Crystal, Space group, Case, Functional, Remark, Threshold energy hν for an absorption coefficient of 1 per micron [eV]
chalcopyrite AgAlS2, -, -, "r²SCAN with independent particles and HSE06's gap, where absorption reaches 1 per μm", -, 3.35
GeSe, "Cmc21, no. 36", -, "r²SCAN+rVV10 with independent particles and HSE06's gap, where absorption reaches 1 per μm", "by direct transitions alone, 0.46 eV above the indirect gap", 1.75
GaSF, "P-6m2, no. 187", "gap: HSE06, wavelength: 589, thickness: 500", "PBE with independent particles and HSE06's gap, where absorption reaches 1 per μm", -, 1.79
Hg3Ge3Si5O17, "P1, no. 1", -, "r²SCAN with independent particles and HSE06's gap, where absorption reaches 1 per μm", "by direct transitions alone, 0.10 eV above the indirect gap", 3.21
NaTaN2, "R-3m, no. 166", -, "r²SCAN+rVV10 with independent particles and HSE06's gap, where absorption reaches 1 per μm", "by direct transitions alone, 0.69 eV above the indirect gap", 2.93
B1 CsF, -, "gap: HSE06, wavelength: 589, thickness: 500", "r²SCAN with independent particles and HSE06's gap, where absorption reaches 1 per μm", "by direct transitions alone, 0.56 eV above the indirect gap", 7.82
CaAl2P2, "P63/mmc, no. 194", -, "r²SCAN with independent particles and HSE06's gap, where absorption reaches 1 per μm", "by direct transitions alone, 1.64 eV above the indirect gap", 2.49
As4Se5I2, "R-3m, no. 166", -, "r²SCAN+rVV10 with independent particles and HSE06's gap, where absorption reaches 1 per μm", "by direct transitions alone, 0.44 eV above the indirect gap", 1.35
CsSnP, "P3m1, no. 156", "gap: HSE06, wavelength: 589, thickness: 500", "r²SCAN with independent particles and HSE06's gap, where absorption reaches 1 per μm", -, 1.14
ordered In0.5Ga0.5Cl2, "Pnna, no. 52", -, "r²SCAN+rVV10 with independent particles and HSE06's gap, where absorption reaches 1 per μm", -, 4.38
SbCl4F, "I-4, no. 82", -, "r²SCAN+rVV10 with independent particles and HSE06's gap, where absorption reaches 1 per μm", "by direct transitions alone, 0.23 eV above the indirect gap", 3.03
Ra5Ba3Te8I8, "Cm, no. 8", "gap: HSE06, wavelength: 589, thickness: 500", "r²SCAN with independent particles and HSE06's gap, where absorption reaches 1 per μm", "by direct transitions alone, 0.05 eV above the indirect gap", 1.55
LiYSe2, "P3m1, no. 156", -, "r²SCAN+rVV10 with independent particles and HSE06's gap, where absorption reaches 1 per μm", "by direct transitions alone, 2.24 eV above the indirect gap", 3.31
GaSn2Br5, "P-1, no. 2", "gap: HSE06, wavelength: 589, thickness: 500", "r²SCAN with independent particles and HSE06's gap, where absorption reaches 1 per μm", "by direct transitions alone, 0.11 eV above the indirect gap", 3.38
orthorhombic PbO, -, "gap: HSE06, wavelength: 589, thickness: 500", "r²SCAN+rVV10 with independent particles and HSE06's gap, where absorption reaches 1 per μm", "by direct transitions alone, 0.30 eV above the indirect gap", 3.26
ZnTe, P42/mnm, -, "r²SCAN+rVV10 with independent particles and r²SCAN+rVV10's gap, where absorption reaches 1 per μm", -, 2.01